compound, symmetry, system, method, result
tetragonal AuCu5In2, No. 139, -, GGA-PBEsol, lowest optical phonon at the zone centre (negative if imaginary) -28.79 cm⁻¹
MgZn5O6, P-3m1, +0.5% uniaxial strain along [0001], r²SCAN, lowest optical phonon at the zone centre (negative if imaginary) 67.36 cm⁻¹; mean electronic relative permittivity 4.400; long-wavelength refractive index (mean over directions) 2.098